Calculated properties

cubic Y2O3 [No. 206], Al-on-Y substitution, 8a site, 6-fold coordinated by O, average neighbour distance 2.28 Å, at the chemical potentials giving the lowest formation energy, μ_Al = -6.86 eV and μ_Y = -8.04 eV referenced to the elements | r2SCAN with HSE06 band edges + a polaron self-interaction correction (remark: not checked against measurements) | formation energy with Fermi level at valence band top (charge +1): 0.92 eV
ferroelectric orthorhombic HfO2, Mo-on-Hf substitution, dopant-favourable growth limit, (Δμ_Mo, Δμ_Hf) = (0, -5.01) eV with respect to the elements | r2SCAN with HSE06 band edges (remark: not checked against measurements) | formation energy with Fermi level at valence band top (charge -4): 20.59 eV | formation energy with Fermi level in mid gap: 0.81 eV